With r2SCAN, we obtain for a Bi dopant on a Sn site in rutile SnO2 (space group P4_2/mnm, No. 136) (defect charge of +1) (remark: such values missed their lab check, which had only other elements) an initial-state Sn 3d binding-energy shift from the perfect crystal (mean over 2 atoms 3.2 Å from the defect's centre) of 0.43 eV and an initial-state Sn 3d binding-energy shift from the perfect crystal (mean over 3 atoms 3.8 Å from the defect's centre) of 0.34 eV. With r2SCAN, we obtain for a Sn vacancy paired with an O vacancy in tetragonal SnO (defect charge of 0) (remark: such values missed their lab check, which had only other elements) an initial-state Sn 3d binding-energy shift from the perfect crystal (mean over 2 atoms 2.9 Å from the defect's centre) of 0.05 eV, an initial-state Sn 3d binding-energy shift from the perfect crystal (one atom 3.0 Å from the defect's centre) of 0.08 eV, an initial-state Sn 3d binding-energy shift from the perfect crystal (one atom 3.7 Å from the defect's centre) of -0.22 eV, an initial-state Sn 3d binding-energy shift from the perfect crystal (one atom 3.8 Å from the defect's centre, the lower in value of 2 sorts there) of -0.24 eV, an initial-state Sn 3d binding-energy shift from the perfect crystal (one atom 3.8 Å from the defect's centre, the higher in value of 2 sorts there) of -0.04 eV and an initial-state Sn 3d binding-energy shift from the perfect crystal (one atom 3.9 Å from the defect's centre, the lower in value of 2 sorts there) of -0.11 eV.